The Ga–vacancy complex (Ga_{Al}–V_{N}) in AlN (charge 0, spin 1/2, about C1 symmetry, nucleus: Al with 3 N at 1.87 to 1.90 Å, 3.13 Å from the atom with the most spin) was studied in HSE06 (remark: the isotropic part lacks core polarization), where its smallest-magnitude principal value of the ²⁷Al hyperfine tensor equals 120 MHz, its intermediate-magnitude principal value of the ²⁷Al hyperfine tensor equals 121 MHz and its largest-magnitude principal component of A(²⁷Al) equals 157 MHz.